Calculated properties

A vacancy of Ga next to a vacancy of P in zinc-blende GaP (space group F-43m) (charge +1, spin 1/2, about Cs symmetry, nucleus: Ga with 4 P at 2.34 to 2.38 Å, 2.35 Å from the atom with the most spin, mean of 2 alike) was studied in DD-PBE0 on HSE06 geometries (remark: the isotropic part lacks core polarization), where its Fermi contact term for ⁶⁹Ga equals -35.7 MHz and its axial hyperfine coupling constant b of ⁶⁹Ga (with A∥ = a + 2b) equals 4.47 MHz.